crystal  space group  system  method  remark  result
monoclinic zirconia  P2$_{1}$/c, monoclinic  $\mathrm{H_{i}}$–$\mathrm{Cl_{O}}$ complex, q = 0, 3-coordinate O site, point group C1  HSE06 at r2SCAN's lattice  -  bond length H-Zr (the shortest at the defect, 72-site cell, one k-point) 1.956 Å
HfZrO4  Pc  C on O's site next to interstitial H, polar orthorhombic phase, Hf and Zr in alternate (001) planes, charge -3, at a 4-fold site of O, C1 symmetry  PBEsol at r2SCAN's lattice  the structure may be metastable in r2SCAN  bond length H-Zr (at the defect) 1.984 Å; mean distance from C to 2 Zr neighbours (for the defect's C) 2.107 Å